We ran DFT-PBEsol on indium gallium antimonide (InGaSb2) (P3m1, #156) and found that its volume per atom is 32 Å³/atom.

When ReSTe (P-6m2) is calculated with DFT-HSE06 (remark: doubtful: it includes the strain energy of another functional's geometry), the enthalpy of formation is 0.0 eV/atom.

When Ca2Pt3Au (R-3m) is calculated with DFT-PBEsol, the incompressibility is 137 GPa.

When intermetallic TaNbCrRu (P4mm, #99) is calculated with DFT-PBEsol, the density of states within about 0.2 eV of the Fermi energy is 0.434 states/eV per atom, the mean Fermi speed is 3.681 10⁵ m/s, the Hill shear modulus is 95.08 GPa, the E_VRH is 253.4 GPa, the elastic stiffness constant C11 is 436.8 GPa and the elastic stiffness constant C12 is 159.0 GPa.

We ran DFT-HSE06 on AgAuSn8 (C222) (+2% biaxial strain in the (100) plane, other dimensions held) and found that its average of the two in-plane principal stresses (tension taken as positive) is 2.222 GPa.

When LaIBr2 (Cmc21, #36) (-1% uniaxial strain along [100]) is calculated with CHGNet 0.3.0+D3(BJ) (machine-learned potential) (remark: doubtful: it relaxed to a cell whose proportions differ from the given one's by over 8%; without LO-TO splitting), the highest optical phonon frequency at Γ is 119 cm^-1.

We ran DFT-PBEsol on intermetallic Zr2MgIn (Pmmm, #47) and found that its min. optical phonon freq. at Γ (imag. as negative) is 114.6 cm^-1, its electron-phonon mass enhancement parameter λ is 0.350 and its electronic mean free path at T = 300 K is 6.396 nm.

When strontium palladium oxide (Sr2PdO4) (Cmmm, #65) is calculated with SCAN+rVV10, the enthalpy of formation is -2.1 eV/atom.

We ran DFT-PBEsol on Ge5Si2C (Cmm2) (at 16 GPa) and found that its volume per atom is 16 Å³/atom.

When In3GaO6 (R3) is calculated with DFT-r2SCAN, the volume per atom is 12 Å³/atom.

We ran DFT-r2SCAN on intermetallic Y3Al (Pm-3m, #221) and found that its enthalpy of formation is -0.2 eV/atom.

When W2SeSTe2 (Pm, #6) is calculated with optB88-vdW, the volume per atom is 23 Å³/atom.

When intermetallic Cu4Sn (I4/m, #87) is calculated with DFT-r2SCAN, the volume per atom is 13 Å³/atom.

When paramontroseite VO2 (+2% biaxial strain in the (001) plane) is calculated with PBEsol+U, the density of states within about 0.4 eV of the Fermi energy is 0.125 states/eV per atom, the spin polarization near EF is 99.99 % and the largest local magnetic moment (spin contribution) is 1.090 μB.

When intermetallic NiCuPb2 (P-3m1, #164) is calculated with DFT-HSE06, the elastic stiffness constant C13 is 61.30 GPa, the elastic stiffness constant C33 is 107.7 GPa, the elastic stiffness constant C44 is 49.21 GPa, the Poisson's ratio νH in the Hill approximation is 0.336, the polycrystalline P-wave velocity is 3.218 km/s and the polycrystalline shear wave velocity is 1.599 km/s.

We ran DFT-PBEsol on SiO2 (P21, #4) (at 4 GPa) and found that its min. optical phonon freq. at Γ (imag. as negative) is 56.13 cm^-1, its average ε∞ is 2.440 and its static refractive index n(0) averaged over directions is 1.562. Experimentally, SiO2 (amorphous) at ambient pressure has an electronic permittivity of 2.25. Experimentally, SiO2 (quartz, P3121) at ambient pressure has a refractive index of 1.553 (at 589.3 nm, 293 K).